DFT results

a free-standing (010) film of 6 cation layers cut from monoclinic (P21/c) ZrO2, with 1 × (3 O replaced by 2 N) on each face per 27 Å² cell; r²SCAN+rVV10 (remark: not checked against measurements); average bond length of 4-fold coordinated surface O: 2.21 Å; average net atomic charge (Bader) of surface oxygen with 4 cation neighbors: -1.39 e